First-principles data

* face-centered cubic Co, substitutional W, 1 in 27: vdW-DF-cx DOS near E_F (about ±0.4 eV) 1.246 states/eV per atom, spin polarisation of the electronic states near the Fermi level -58.80 %, maximum local spin moment 1.668 μB
* Th3P4-type Np3As4 (I-43d): r2SCAN DOS near E_F (about ±0.4 eV) 0.811 states/eV per atom, spin polarisation of the electronic states near the Fermi level 70.21 %, maximum local spin moment 3.244 μB [measured: ordered moment 1.74 μB (Th3P4 type, for Np)]